{"compound": "copper (Cu)", "space_group": "No. 225", "system": "ordered substitutional alloy with Mo occupying 1/16 of the Cu sites, Cu15Mo, no net charge, symmetry Im-3m, stretched along [110], other stresses zero", "method": "RPBE", "remark": "not checked against measurements; earlier instabilities weren't tested", "ideal tensile strength (ITS, first local maximum in true stress) [GPa]": 3.98, "critical engineering strain ε_c at peak tensile stress [%]": 6.8, "relative change in theoretical tensile strength σ_th vs. the pure host [%]": -10.2}